Calculated properties

reduced-density amorphous InGaZnO4 (ρ = 4.75 g cm⁻³), O atom (bonded to 1 Ga and 2 Zn; 2.68 Å from the defect) at an O vacancy holding one H (charge -1; as H on metal; the missing O was bonded to 3 In; nearest metals In at 1.6 Å, In at 1.9 Å, In at 2.1 Å, Zn at 3.0 Å and Zn at 3.3 Å) by HSE06 on r2SCAN geometries (remark: such values missed their lab check; a learned potential made the glass; it may ionize in a larger cell; metals trap two of the electrons, and in HSE06 such forms are almost never as stable as charge +1; the sign means little, as η is near 1) -> ¹⁷O quadrupole coupling C_Q (eQV_zz/h) 4.78 MHz